1. Mg2C3 (C2/m), (100) surface, 4.7 Å film: PBEsol electron affinity (EA) 2.86 eV